DFT results

compound, space group, theory, result
Ba2CaUO6, P21/c, DFT-r2SCAN, "occupation n_2p per O atom 4.9; oxygen 2p band centre (filled states only, valence band top at zero) -1.62 eV"
La2NiSb, Pnma, r2SCAN+rVV10, occupation n_5s per Sb atom 1.5; DOS-weighted average of E − E_F over occupied Sb 5s states -9.42 eV; occupation n_5p per Sb atom 3.7; DOS-weighted average of E − E_F over occupied Sb 5p states -2.67 eV
K2DyBiTe4, P2/m, r2SCAN+rVV10, "occupation n_3p per K atom 6.0; potassium 3p band centre (filled states only, valence band top at zero) -13.59 eV; occupation n_5d per Dy atom 1.8; occupation n_6s per Bi atom 2.0; bismuth 6s band centre (filled states only, valence band top at zero) -10.21 eV; occupation n_6p per Bi atom 2.5"
HoSeF, Pnma, DFT-r2SCAN, "occupation n_5d per Ho atom 1.4; holmium 5d band centre (filled states only, valence band top at zero) -3.60 eV; occupation n_4p per Se atom 4.7; selenium 4p band centre (filled states only, valence band top at zero) -1.80 eV; occupation n_2p per F atom 5.6; fluorine 2p band centre (filled states only, valence band top at zero) -5.86 eV"
Rh6B3As, P21/m, DFT-r2SCAN, occupation n_4p per As atom 3.3; DOS-weighted average of E − E_F over occupied As 4p states -5.05 eV
Sr2CuNSe, P4/mmm, DFT-r2SCAN, "occupation n_3d per Cu atom 9.6; copper 3d band centre (filled states only, valence band top at zero) -3.11 eV; occupation n_2p per N atom 4.8; nitrogen 2p band centre (filled states only, valence band top at zero) -2.93 eV; occupation n_4p per Se atom 5.4; selenium 4p band centre (filled states only, valence band top at zero) -3.32 eV"
YCdInS4, Imma, DFT-r2SCAN, "occupation n_3p per S atom 4.9; sulfur 3p band centre (filled states only, valence band top at zero) -1.67 eV"
Ca3Ag4Sn2, C2/m, DFT-r2SCAN, occupation n_4d per Ag atom 9.9; DOS-weighted average of E − E_F over occupied Ag 4d states -4.86 eV; occupation n_5s per Sn atom 1.7; DOS-weighted average of E − E_F over occupied Sn 5s states -7.27 eV; occupation n_5p per Sn atom 3.7; DOS-weighted average of E − E_F over occupied Sn 5p states -2.05 eV